Computed values

Task: estimate the HSE06 result for CaSr<sub>2</sub>BaO<sub>4</sub> in P4/mmm, No. 123 (remark: doubtful: it includes the strain energy of another functional's geometry).
Answer: energy of mixing ΔE<sub>mix</sub> (reference states: BaSr<sub>3</sub>O<sub>4</sub> and BaCa<sub>3</sub>O<sub>4</sub>, both in space group Pm-3m) 15.08 meV atom⁻¹